DFT results

Crystal  Symmetry  System  Functional  Remark  Substitution energy [eV]
orthorhombic silver thiophosphate (Ag3PS4)  Pmn2_1, no. 31  vanadium-for-P substitution, 1 in 4  r²SCAN+SOC  -  -1.82
corundum-type gallium(III) oxide  -  point defect Br_O, 1 in 24  r²SCAN+rVV10  -  7.61
monoclinic ordered Zr0.5Ti0.5Au3  C2/m, no. 12  point defect Nb_Zr, 1 in 4  r²SCAN+SOC  doubtful: it includes the strain energy of another functional's geometry  1.70
rhombohedral Ca4Zr3TaN8 (calcium zirconium tantalum nitride)  R-3m, no. 166  point defect W_Zr, 1 in 6  r²SCAN+D3(BJ)  -  3.94
MgZn2SSe2  Imm2  Cl substituting for Se (next to 4 Zn), 1 in 10  r2SCAN  -  1.55
chalcopyrite copper gallium telluride  -  point defect Ge_Ga, 1 in 8  PBEsol+D3  doubtful: it includes the strain energy of another functional's geometry  1.22
trigonal Ti3FeAl3Si2 (titanium iron aluminum silicide)  P31m, no. 157  point defect Ga_Si, 1 in 6  LAK  doubtful: it includes the strain energy of another functional's geometry  0.15
rhombohedral Sr3CoRuO6 (strontium cobalt ruthenium oxide)  R-3c, no. 167  point defect Ta_Ru, 1 in 4  r²SCAN+rVV10  -  -6.25
orthorhombic SrCuO2  -  point defect Ag_Sr, 1 in 8  BEEF-vdW  doubtful: it includes the strain energy of another functional's geometry  5.56
Y6NiIn2  P-62m  Ta substituting for Y (14-fold site), 1 in 18  r²SCAN+SOC  -  1.15
tetragonal potassium tetrafluorozincate (K2ZnF4)  I4/mmm, no. 139  point defect Cl_F (6-fold site), 1 in 20  r2SCAN  -  2.65
trigonal ScNi2P2 (scandium nickel phosphide)  P-3m1, no. 164  point defect Zr_Sc, 1 in 6  r²SCAN+SOC  -  -0.07